We ran GGA-PBEsol on O₆Pb₂SnTi (P4/mmm) (under 15 GPa pressure) and found that its V/N is 11.9 A^3/atom. When Cl₂P₂TaY (P6̄m2) is calculated with DFT-LDA, the V/N is 19.0 A^3/atom.